Mn₆Co₅Ga [No. 8] by r2SCAN meta-GGA -> D_calc 8.05 g/cc, formation energy ΔE_cp relative to the most competing phases 37 meV per atom, cohesive energy E_c 4.00 eV/atom, density of states at the Fermi level 0.41 per eV per atom
ε-W₂C, single molybdenum impurity atom by r2SCAN meta-GGA -> ΔH_sol(Mo) -0.23 eV, enthalpy of solution of Mo at saturation -0.21 eV, relaxation volume of the Mo solute 0.1 Å3
bcc Y (1 0 0) [No. 229] by r2SCAN+rVV10 -> surface formation energy 0.98 J m-2
Hf8N5 [P-4m2], interstitial Cl by r2SCAN meta-GGA -> binding energy of an extra chlorine atom to the host lattice -0.64 eV, partial atomic volume of a single added Cl atom 10.3 Å3, net spin moment change of the simulation cell after inserting one chlorine atom 0.00 μ_B
ZrIn₃ (1 1 4) [No. 139] by r2SCAN meta-GGA -> surface formation energy 0.83 J m-2
α-ZrNI (0 0 1) [No. 59] by r2SCAN+D4 -> IP 6.15 eV
Li₃FeCr₂O₆ [No. 12] by r2SCAN+U -> modulus of rigidity (G) 83 GPa, tensile modulus 208 GPa
Zr2IrAl3 [P63/mmc] by DFT (PBEsol) -> bulk modulus 153 GPa
Sc₂InSn₃ [No. 141] by r2SCAN meta-GGA -> specific surface energy of the easiest face in its most favourable termination 0.65 J m-2
LaYO2(O2) [Cm] by HSE06 hybrid DFT -> calculated direct band gap 5.62 eV
MoRhSi [Pnma], (112) surface by r2SCAN meta-GGA -> workfunction 4.73 eV
Co21Ge2B6 [Fm-3m] by r2SCAN meta-GGA -> bulk modulus 232 GPa